DFT results

Compound; Symmetry; System; Theory; Remark; Result; observed
LuLaMgO4; I4mm; -; r²SCAN; -; "density 7.601 g/cm3; average nearest-neighbor distance ⟨dNN⟩ 2.054 Å; lattice constant a 3.815 Å; cell parameter along the c axis 12.07 Å; average of the 9 shortest interatomic distances from the Lu site 2.539 Å"; -
VMoGeSi3; Amm2; -; PET-OMat-S (machine-learned potential); -; "GH 132.1 GPa; Young's modulus (Voigt–Reuss–Hill average) 315.8 GPa; νH 0.195; polycrystalline longitudinal sound velocity 7.537 km s⁻¹; polycrystalline shear wave velocity 4.640 km s⁻¹; Debye temperature derived from elastic moduli 637.0 K"; -
ZnMgO2; P3m1; -2.25% uniaxial strain along [11-20]; GGA-PBE; -; "lattice constant a 3.300 Å; cell parameter along the c axis 15.76 Å; density 4.143 g/cm3; average nearest-neighbor distance ⟨dNN⟩ 1.990 Å; minimum first-shell distance around Mg 1.975 Å; largest Mg–ligand distance in the first coordination shell 1.999 Å"; -
NbTlC2; P6_3mc; -; GGA-PBEsol; doubtful: the gap is so narrow that the bands may be inverted; electron band mass 0.16 m₀; -
Ga2AlYN4; I-4; -; mBJ; -; directional harmonic mean hole mass ⟨1/mh*⟩⁻¹ 1.964 m₀; -
Ni3Pd; Pmmn; -; SevenNet-l3i5 (machine-learned potential); -; lowest zone-centre optic mode frequency (negative when imaginary) 91.61 cm^-1; -
Cd4SSeTe2; Pm; -; GGA-PBE; -; "lattice constant a 7.318 Å; length of lattice vector b 4.470 Å; cell parameter along the c axis 7.741 Å; density 5.350 g/cm3; average nearest-neighbor distance ⟨dNN⟩ 2.668 Å; β angle of the conventional unit cell 90.02 deg"; -
Al2Y5N7; R-3m; -; GGA-PBE; doubtful: the gap is so narrow that the bands may be inverted; directional harmonic mean hole mass ⟨1/mh*⟩⁻¹ 0.434 m₀; -
In3PAsSb; Pm; -; LDA; doubtful: it includes the strain energy of another functional's geometry; E_f -0.11 eV atom⁻¹; -
cubic TaNaO3; -; +2% biaxial strain in the (001) plane; LDA; -; "density 6.689 g/cm3; average nearest-neighbor distance ⟨dNN⟩ 2.140 Å; minimum first-shell distance around Na 2.795 Å; largest Na–ligand distance in the first coordination shell 2.831 Å; lattice strain Δd/d0 of the (001) planes -0.572 %"; unstrained TaNaO3 (perovskite type, Pnma): density 7.119 g/cm³ (X-ray cell volume)
PtPbSe4; -; 2D sheet, on the lattice of SnPtSe4; HSE; -; ionisation energy 5.81 eV; -
Pd3Zn3SnGe; Pm; +3.6% biaxial strain in the (001) plane; GGA-PBEsol; -; "largest Ge–ligand distance in the first coordination shell 2.933 Å; lattice strain Δd/d0 of the (001) planes -4.354 %"; -
HfSiC2; R3m; +3.38% shear strain between [11-20] and [1-100]; HSE06@PBE; -; theoretical minimum direct band gap 2.101 eV; -
TiZrSr2O6; Amm2; started as Cm; GGA-PBE; -; total-energy difference E − E_Amm2 0.00 meV atom⁻¹; -
IrTe2; P-3m1; +2% biaxial strain in the (0001) plane; LDA; -; "density of states within about 0.2 eV of the Fermi energy 0.615 states/eV per atom; mean magnitude of the group velocity on the Fermi surface 5.602 10⁵ m/s"; -
HfSnPb2O6; P4/mmm; -; LDA; -; theoretical minimum direct band gap 2.428 eV; -
ZnCdSeTe; P3m1; -; GGA-PBE; doubtful: it includes the strain energy of another functional's geometry; E_f -0.47 eV atom⁻¹; -
TiHfPb2O6; I4mm; -; rev-vdW-DF2; doubtful; electron band mass 0.88 m₀; -
InGaO3; C2/m; -; PBE0@PBE; -; theoretical minimum direct band gap 3.748 eV; band gap 3.3 eV (β-Ga2O3 type, approximate)
GaIn3Se3S; P3m1; +1.6% biaxial strain in the (0001) plane; PET-OMAD-S+D3(BJ) (machine-learned potential); -; "strain energy 3.570 meV atom⁻¹; avg. in-plane stress (+ = tension) 1.365 GPa"; -
MoVTaC2; R3m; -; PET-OMAD-S (machine-learned potential); -; lowest zone-centre optic mode frequency (negative when imaginary) 89.26 cm^-1; -
GaAlN2; P3m1; P3m1 order with 33% unlike pairs; r²SCAN+D3(BJ); -; theoretical bandgap 3.27 eV; -
VZrSe4; Pc; -0.8% biaxial strain in the (001) plane; PW91; -; "density of states within about 0.4 eV of the Fermi energy 0.355 states/eV per atom; spin polarisation in the vicinity of the Fermi level 70.80 %; largest atomic spin magnetic moment 1.247 μB"; -
MoGeO4; Cmmm; -; SevenNet-0 (machine-learned potential); doubtful: it relaxed to a cell whose proportions differ from the given one's by over 8%; volume 10.9 Å³/atom; -
Zr3SiO8; P4/mmm; -; r²SCAN; -; theoretical minimum direct band gap 1.252 eV; -
AlGaNP; Pmm2; +1% biaxial strain in the (010) plane; LDA; doubtful; density of states within about 0.2 eV of the Fermi energy 0.039 states/eV per atom; -
Zn2SSe; R-3m; -; GGA-PBEsol; -; "density 5.885 g/cm3; average nearest-neighbor distance ⟨dNN⟩ 2.554 Å; lattice constant a 3.626 Å; cell parameter along the c axis 35.96 Å; average of the 6 shortest interatomic distances from the Zn site 2.575 Å"; -
AlSc2N3; I4/mmm; -; SevenNet-l3i5 (machine-learned potential); -; K0 215 GPa; -
W5Ge3; P6_3/mcm; -; rev-vdW-DF2; -; density of states within about 0.4 eV of the Fermi energy 0.682 states/eV per atom; -
Cd4SiS6; Cc; +1.8% shear strain between [010] and [100]; HSE06+D3(BJ); -; theoretical minimum direct band gap 2.673 eV; unstrained Cd4SiS6 (monoclinic, Cc): band gap 2.75 eV
Ba3B2As4; P212121; +2% biaxial strain in the (010) plane, other dimensions held; SevenNet-l3i5+D3(BJ) (machine-learned potential); -; "strain energy 3.986 meV atom⁻¹; avg. in-plane stress (+ = tension) 0.998 GPa"; -
PtSSe; -; 2D sheet, +1% biaxial strain in its plane; PW91; doubtful; electron affinity χ 4.90 eV; -